Computed values

When a vanadium dopant on a Ti site in HfTiB4 [P6/mmm] (site fraction 1/4) is calculated with DFT-r2SCAN, the electronic DOS in a window of about ±0.4 eV centered on the Fermi energy is 0.175 states/eV per atom.
We ran DFT-PBE on a V_Nb^× center (site 2 of 2) in NbSiC2 [P3m1] (32-atom supercell, referenced to the pure elements) (remark: doubtful: it includes the strain energy of another functional's geometry) and found that its formation energy is 3.66 eV.
When TiNiSi2(100) surface [Pmmn] (thickness t = 7.7 Å) is calculated with DFT-PBEsol, the electronic DOS in a window of about ±0.2 eV centered on the Fermi energy is 0.549 states/eV per atom.
When a thin film exposing the (001) face of CrP (chromium monophosphide) (about 9 Å thick, with antimony in place of the outermost phosphorus) is calculated with DFT-PBE, the calculated energy band gap is 0.00 eV.
When Cd2AsCl(11-20) surface [P3m1] (thickness t = 8.9 Å) is calculated with DFT-PBEsol, the electron affinity χ is 4.49 eV.
We ran r²SCAN+D4 on a V_Al^× center in AlSb (aluminium antimonide) (32-atom simulation cell) (remark: doubtful: the moment doesn't fit the electron count, so bands are partly filled on this k-mesh) and found that its total spin moment m_s of the cell is 0.693 μB and its largest atomic spin magnetic moment is 0.025 μB.
We ran SevenNet-l3i5 (machine-learned potential) on a neutral Ga interstitial in LaPd2Ga3 [P6/mmm] (36-atom cell, from the pure elements) and found that its formation energy is 1.18 eV.
When a thin film exposing the (0001) face of Si3N4 (trisilicon tetranitride) (about 7 Å thick, with phosphorus in place of the outermost nitrogen) is calculated with DFT-PBEsol, the average nearest-neighbor distance is 1.713 Å, the thickness d from the bottommost to the topmost atom is 8.106 Å and the distance from a substituent to the closest unsubstituted atom of the slab is 2.255 Å.
When B substituting for C (site 5 of 6) in SnSi5C6 [Cm] (16.7% B) is calculated with DFT-PBEsol, the a-axis length is 12.04 Å, the lattice parameter b is 3.136 Å, the unit-cell parameter c is 7.629 Å, the average of the 4 shortest interatomic distances from the doping site is 2.044 Å and the relative change in mean atomic volume is 3.042 %.
We ran DFT (LDA) on a sheet of TiS2 [P-3m1] (1 layer) (remark: doubtful) and found that its electronic DOS in a window of about ±0.2 eV centered on the Fermi energy is 0.178 states/eV per atom.
We ran DFT (LDA) on the (010) surface of Al2AsN [Cm] (7.1 Å film) and found that its E_vac − E_VBM is 4.53 eV.
We ran DFT-r2SCAN on a Be_Ir^× center in LiBeIrCu [F-43m] (32-atom simulation cell) and found that its electronic DOS in a window of about ±0.4 eV centered on the Fermi energy is 0.240 states/eV per atom.
When TiWAsP(010) surface [Imm2] (thickness t = 9.9 Å) is calculated with PET-OMAD-S (machine-learned potential), the surface energy γ is 2.29 J/m².
When 4H-tin(IV) sulfide is calculated with PET-OMAD-S+D3(BJ) (machine-learned potential), the V/N is 21.1 Å^3/atom.
We ran DFT-r2SCAN on a Mo_Hf center in HfZr3C4 [Cmmm] (-2.4% biaxial strain in the (110) plane, 1/4 doping) and found that its electronic DOS in a window of about ±0.4 eV centered on the Fermi energy is 0.201 states/eV per atom.
When a freestanding sheet of MnBr2 (manganese dibromide) is calculated with LDA (VWN), the largest atomic spin magnetic moment is 4.405 μB.
We ran DFT-PBEsol on W2GeSi(11-20) surface [P-6m2] (thickness t = 7.8 Å) and found that its average nearest-neighbor distance is 2.488 Å, its film thickness t from the outermost nuclear positions is 6.845 Å and its shortest interatomic distance is 2.435 Å.
We ran DFT (LDA) on the (001) surface of beta-tin Si [I41/amd] (7.9 Å film) and found that its electronic DOS in a window of about ±0.4 eV centered on the Fermi energy is 0.414 states/eV per atom.
We ran rev-vdW-DF2 on a freestanding sheet of SnGeSe2 [Pmc21] (number of layers: 3) (remark: doubtful) and found that its E_vac − E_VBM is 4.95 eV.
When InGaS3 [R3c] is calculated with DFT-PBE, the hole conductivity effective mass (directional harmonic mean) is 0.630 mₑ.
We ran optB88-vdW on an Al_As^× center in AlAs (aluminium arsenide) (32-atom simulation cell) and found that its largest atomic spin magnetic moment is 0.540 μB.
We ran DFT-PBE on In2Ga2AlSb2As3 [Cm] and found that its alloy formation enthalpy from the Cm parent compounds In2Ga2AlSb5 and In2Ga2AlAs5 is 4.306 meV/atom.
We ran r²SCAN+rVV10 on a freestanding sheet of CuNi2I6 [C2/m] (number of layers: 2) (remark: not the ground state; doubtful: it includes the strain energy of another functional's geometry) and found that its cleavage energy E_cl is 0.24 J/m².
When a V_Ag^× center in SrAg2 [Imma] (in the strontium-rich limit, using a cell of 24 atoms) is calculated with PET-MAD-S 1.6 (machine-learned potential), the formation energy is 0.34 eV.